Calculated properties

tetragonal Rb2SrRu2O7 [I4/mmm] was studied in HSE06, where its calculated minimum direct band gap equals 1.75 eV.

Within HSE06, C16H12CuN4O4 [C2/c] is found to have a calculated minimum direct band gap of 3.54 eV.

Within HSE06, monoclinic AgSc(SeO4)2 [C2/m] is found to have a calculated minimum direct band gap of 4.21 eV and a bandgap calculated with spin–orbit coupling (SOC) of 3.92 eV.

Within HSE06, orthorhombic Rb2PdI3Br [Amm2] is found to have a calculated minimum direct band gap of 2.03 eV, a bandgap calculated with spin–orbit coupling (SOC) of 1.70 eV and a calculated smallest direct gap including spin–orbit coupling (SOC) of 1.92 eV.

Within HSE06, monoclinic C12H11Br4NO2 [P21] is found to have a calculated minimum direct band gap of 5.11 eV and a bandgap calculated with spin–orbit coupling (SOC) of 5.05 eV.

trigonal Cs3Li2NpBr9 [P-3m1] was studied in HSE06, where its calculated minimum direct band gap equals 2.44 eV.

Within HSE06, Sr2YBiCu2O7 [Ima2] is found to have a calculated minimum direct band gap of 2.19 eV and a bandgap calculated with spin–orbit coupling (SOC) of 2.15 eV.

Within HSE06, monoclinic Rb3TbSb2Te6 [C2/m] (remark: 4f levels left out) is found to have a calculated minimum direct band gap of 1.99 eV.

Within HSE06, tetragonal MnIn2F4 [I4/mmm] is found to have a calculated minimum direct band gap of 3.18 eV.

TiSn6F16 [C2/c] was studied in HSE06, where its calculated minimum direct band gap equals 3.55 eV, its bandgap calculated with spin–orbit coupling (SOC) equals 3.54 eV and its calculated smallest direct gap including spin–orbit coupling (SOC) equals 3.55 eV.

rhombohedral Rb2CaNiCl6 [R-3m] was studied in r²SCAN+U+rVV10, where its calculated minimum direct band gap equals 3.31 eV.

Within HSE06, orthorhombic indium dichloride [Pnna] is found to have a calculated minimum direct band gap of 3.41 eV and a bandgap calculated with spin–orbit coupling (SOC) of 3.41 eV.

Cs3NaIrO6 [R-3c] was studied in HSE06, where its calculated minimum direct band gap equals 1.36 eV.

Within HSE06, RbPaOSe2 [P21/m] is found to have a calculated minimum direct band gap of 3.11 eV, a bandgap calculated with spin–orbit coupling (SOC) of 3.04 eV and a calculated smallest direct gap including spin–orbit coupling (SOC) of 3.06 eV.

rhombohedral LuGaSe2 [R-3m] was studied in r²SCAN+rVV10, where its calculated minimum direct band gap equals 1.56 eV.

cubic AcAs [Fm-3m] was studied in HSE06, where its calculated minimum direct band gap equals 0.70 eV, its bandgap calculated with spin–orbit coupling (SOC) equals 0.26 eV and its calculated smallest direct gap including spin–orbit coupling (SOC) equals 0.39 eV.

Within HSE06, monoclinic Zn2Ge2As3P [C2] is found to have a calculated minimum direct band gap of 1.36 eV and a bandgap calculated with spin–orbit coupling (SOC) of 1.30 eV.

orthorhombic Pr3ReO7 [Cmcm] was studied in HSE06 (remark: 4f levels left out), where its calculated minimum direct band gap equals 1.66 eV.

triclinic C8H8ClCuN2 [P-1] was studied in HSE06, where its calculated minimum direct band gap equals 4.42 eV and its bandgap calculated with spin–orbit coupling (SOC) equals 4.33 eV.

Within r²SCAN+rVV10, tetragonal Ba4H4ICl3 [P4mm] is found to have a calculated minimum direct band gap of 3.45 eV and a bandgap calculated with spin–orbit coupling (SOC) of 3.42 eV.

monoclinic RbCe2Br6 [C2/c] was studied in HSE06, where its calculated minimum direct band gap equals 0.95 eV.

InSb2Se [C2/m] was studied in HSE06, where its calculated minimum direct band gap equals 0.82 eV, its bandgap calculated with spin–orbit coupling (SOC) equals 0.17 eV and its calculated smallest direct gap including spin–orbit coupling (SOC) equals 0.75 eV.

Within HSE06, cubic Cd6NiO8 [Fm-3m] is found to have a calculated minimum direct band gap of 1.73 eV and a bandgap calculated with spin–orbit coupling (SOC) of 1.72 eV.

Within HSE06, monoclinic Y2Ag2SeS3 [Cm] is found to have a calculated minimum direct band gap of 2.02 eV and a bandgap calculated with spin–orbit coupling (SOC) of 2.01 eV.

monoclinic Rb2CeBr8 [C2/m] was studied in HSE06, where its calculated minimum direct band gap equals 2.21 eV and its bandgap calculated with spin–orbit coupling (SOC) equals 2.10 eV.

triclinic Sc2V3O8 [P-1] was studied in r²SCAN+U, where its calculated minimum direct band gap equals 1.06 eV.

Within HSE06, rhombohedral NaCeSe2 [R-3m] is found to have a calculated minimum direct band gap of 3.01 eV.

rhombohedral YHIBr [R3m] was studied in HSE06, where its calculated minimum direct band gap equals 4.27 eV, its bandgap calculated with spin–orbit coupling (SOC) equals 3.78 eV and its calculated smallest direct gap including spin–orbit coupling (SOC) equals 4.00 eV.

monoclinic Sb(SeO3)F [P21/m] was studied in HSE06, where its calculated minimum direct band gap equals 4.97 eV, its bandgap calculated with spin–orbit coupling (SOC) equals 4.78 eV and its calculated smallest direct gap including spin–orbit coupling (SOC) equals 4.91 eV.

monoclinic C10H5F5Fe [P21/m] was studied in HSE06, where its calculated minimum direct band gap equals 4.93 eV and its bandgap calculated with spin–orbit coupling (SOC) equals 4.86 eV.

triclinic Ca2Al(OH)6I·2H2O [P1] was studied in HSE06, where its calculated minimum direct band gap equals 5.61 eV, its bandgap calculated with spin–orbit coupling (SOC) equals 5.28 eV and its calculated smallest direct gap including spin–orbit coupling (SOC) equals 5.35 eV.

tetragonal K4CuV5O15Cl [P4] was studied in HSE06, where its calculated minimum direct band gap equals 2.32 eV.